Simulation summary

compound & symmetry & method & result \\
\hline
Tl$_2$TeS$_8$ & P$\bar{1}$, #2 & r2SCAN+rVV10 & shortest S–S distance 2.01 Å; nearest-neighbour Te–S distance 2.67 Å; nearest-neighbour Tl–S distance 3.04 Å \\
ordered Hf$_{0.75}$Zr$_{0.25}$Si & Pm, #6 & r2SCAN & shortest Si–Si distance 2.46 Å; nearest-neighbour Hf–Si distance 2.70 Å; nearest-neighbour Zr–Si distance 2.72 Å \\
Ba3CuSn3 & C2/m & r2SCAN & nearest-neighbour Cu–Sn distance 2.74 Å; shortest Sn–Sn distance 2.87 Å; nearest-neighbour Ba–Sn distance 3.40 Å \\
magnesium hafnium selenide MgHf$_4$Se$_8$ & C2/m, #12 & r2SCAN & nearest-neighbour Hf–Se distance 2.63 Å; nearest-neighbour Mg–Se distance 2.71 Å \\
MgAu3 & I4/mmm & r2SCAN & nearest-neighbour Mg–Au distance 2.87 Å; shortest Au–Au distance 2.88 Å \\
Ca$_2$MgCu$_2$ intermetallic & Immm, #71 & r2SCAN & shortest Cu–Cu distance 2.47 Å; nearest-neighbour Mg–Cu distance 2.78 Å; nearest-neighbour Ca–Cu distance 3.07 Å \\
Pd$_4$Zn intermetallic & R$\bar{3}$m, #166 & r2SCAN & nearest-neighbour Pd–Zn distance 2.58 Å; shortest Pd–Pd distance 2.78 Å \\
copper gallium rhodium oxide CuGaRhO$_4$ & P4$_1$22, #91 & r2SCAN & nearest-neighbour Cu–O distance 1.98 Å; nearest-neighbour Ga–O distance 1.99 Å; nearest-neighbour Rh–O distance 2.03 Å \\